Calculations on Ta$_2$V$_3$Mo$_4$ [C2/m] with r²SCAN yield an avg. Bader charge (Ta) of 0.08 e, an avg. Bader charge (V) of 0.57 e and an avg. Bader charge (Mo) of -0.47 e.
Calculations on Ca$_3$HfZr$_2$As$_6$ [C2/m] with r²SCAN yield a position of the reflectivity dip of 450 nm and a dip reflectance of 27 %.
With r²SCAN+rVV10, we obtain for Ba8Pd3Pt [R-3m] a computed band gap including spin-orbit coupling of 0.00 eV.
Calculations on BaTaS$_3$ [Pm$\bar{3}$m] with r²SCAN yield an unscreened intraband plasma energy of 4.29 eV, an energy of the lowest-lying plasmon of 1.47 eV, a transparency bandwidth above the plasmon resonance of 0.39 eV, a solar absorptance of an opaque sample of 57 %, a fraction of daylight transmitted by a 10-nm-thick film of 76 % and an interband ε$_2$ averaged over 800–2500 nm of 0.50.
With r²SCAN+U, we obtain for Cs2NaNpF6 [Fm-3m] a first-neighbor distance r(Na–F) of 2.31 Å, a first-neighbor distance r(Np–F) of 2.31 Å and a first-neighbor distance r(Cs–F) of 3.26 Å.
Calculations on RhPoCl [C2/m] with r²SCAN yield an E$_g$ (r2SCAN, no SOC) of 0.80 eV.
With r²SCAN, we obtain for IrCdTlH6 [P312] an avg. Bader charge (Ir) of 0.12 e, an avg. Bader charge (Cd) of 0.88 e, an avg. Bader charge (Tl) of 0.68 e and an avg. Bader charge (H) of -0.28 e.
Calculations on Sr$_2$Cu$_3$ZnAl$_4$ [P$\bar{4}$m2] with r²SCAN yield an imaginary part of the dielectric constant due to interband transitions at 0.5 eV of 54, an imaginary part of the dielectric constant due to interband transitions at 0.75 eV of 36, an imaginary part of the dielectric constant due to interband transitions at 1 eV of 26, an imaginary part of the dielectric constant due to interband transitions at 1.25 eV of 23, an imaginary part of the dielectric constant due to interband transitions at 1.5 eV of 19 and an imaginary part of the dielectric constant due to interband transitions at 2 eV of 11.
Calculations on C$_8$H$_{24}$Br$_2$N$_4$ [P2$_1$/c] with r²SCAN+rVV10 shifted to the HSE06 gap yield a zero-frequency electronic refractive index of 1.64, an electronic contribution to the dielectric constant of 2.69, a refractive index at a wavelength of 589 nm of 1.66, a long-wavelength birefringence of 0.012, an optical birefringence at 589 nm of 0.013 and an Abbe number of 51.
With r²SCAN+rVV10, we obtain for KYPuCl$_6$ [P$\bar{3}$1c] a m$_h$* (ab plane) of 50 mₑ.
Calculations on UMn$_4$Al$_8$ [I4/mmm] with r²SCAN yield an elastic modulus c$_{11}$ of 247 GPa, an elastic modulus c$_{12}$ of 26.4 GPa, an elastic modulus c$_{13}$ of 36.3 GPa, an elastic modulus c$_{33}$ of 215 GPa, an elastic modulus c$_{44}$ of 78.1 GPa and an elastic modulus c$_{66}$ of 56.4 GPa.
Calculations on Ba$_3$GaAs$_3$ [Pnma] with r²SCAN+rVV10 yield an avg. Bader charge (Ba) of 1.30 e, an avg. Bader charge (Ga) of 0.48 e and an avg. Bader charge (As) of -1.46 e.
With r²SCAN, we obtain for Zr$_4$Rh$_7$Ga$_6$ [Im$\bar{3}$m] an average Bader volume per Zr atom of 13.6 Å3, an average Bader volume per Rh atom of 18.6 Å3 and an average Bader volume per Ga atom of 14.6 Å3.
With r²SCAN+rVV10, we obtain for SeOF$_2$ [Pca2$_1$] a B/G ratio of 2.09, a P-wave velocity V$_P$ of 2.67 km/s, a transverse elastic wave velocity v$_t$ of 1.44 km/s, a mean sound velocity v$_m$ of 1.61 km/s, a Debye temperature (Θ$_D$) of 193 K and a theoretical minimum κ$_L$ of 0.50 W/mK.
With r²SCAN, we obtain for Ba$_2$Pd$_4$ZnIn$_3$ [P$\bar{4}$m2] a plasma frequency ω$_p$ of 4.33 eV, a root-mean-square Fermi velocity of 5.78 ×10⁵ m/s, an interconnect figure of merit ρλ of 16.2 ×10⁻¹⁶ Ω m², a lowest plasma frequency ω$_p$ of 3.31 eV, an ω$_p$,max of 4.76 eV and a ρλ product along the best axis of 13.3 ×10⁻¹⁶ Ω m².
With r²SCAN+rVV10 shifted to the HSE06 gap, we obtain for CoSeCl [P3m1] a zero-frequency electronic refractive index of 2.73, an electronic contribution to the dielectric constant of 7.43, a refractive index at a wavelength of 589 nm of 3.00, a long-wavelength birefringence of 0.471, an optical birefringence at 589 nm of 0.586 and a direct absorption onset at α = 1 μm⁻¹ of 2.91 eV.
With r²SCAN, we obtain for LaGd$_2$Mg$_3$Pd$_2$Au [Amm2] a size of the spin moment per gadolinium atom with spin-orbit interaction included of 7.18 μ_B.
With r²SCAN+U, we obtain for Pu$_2$Br$_4$F [R$\bar{3}$m] an average Bader volume per Pu atom of 22.9 Å3, an average Bader volume per Br atom of 35.4 Å3 and an average Bader volume per F atom of 14.7 Å3.
With HSE06, we obtain for Li$_4$MnIrO$_6$ [C2] a maximum absolute local magnetic moment on Mn (atomic-sphere integration) of 2.70 μ_B, a maximum absolute local magnetic moment on Ir (atomic-sphere integration) of 0.50 μ_B and a maximum absolute local magnetic moment on O (atomic-sphere integration) of 0.12 μ_B.
Calculations on TiFeRhSn [F$\bar{4}$3m] with r²SCAN yield a Sn 5s electron count per atom (filled states) of 1.3, an occupied Sn 5s band centre relative to E$_F$ of -8.85 eV, a Sn 5p electron count per atom (filled states) of 3.1 and an occupied Sn 5p band centre relative to E$_F$ of -3.98 eV.
Calculations on NbRh$_2$Cu [P4/mmm] with r²SCAN yield a volume of 14.0 Å^3/atom.
Calculations on C$_{11}$H$_{13}$Cl$_2$N$_3$O$_8$ [P2$_1$] with r²SCAN+rVV10 yield an average Bader volume per C atom of 10.1 Å3, an average Bader volume per H atom of 4.9 Å3, an average Bader volume per O atom of 16.8 Å3, an average Bader volume per N atom of 13.2 Å3 and an average Bader volume per Cl atom of 5.5 Å3.
Calculations on ScAg$_2$ [Cmcm] with r²SCAN yield a reflectivity for light of wavelength 450 nm of 44 %, a reflectivity for light of wavelength 550 nm of 45 %, a reflectivity for light of wavelength 633 nm of 53 % and a reflectivity for light of wavelength 650 nm of 55 %.
Calculations on Ba$_3$PtSn$_3$ [C2/m] with r²SCAN yield a volume of 34.5 Å^3/atom.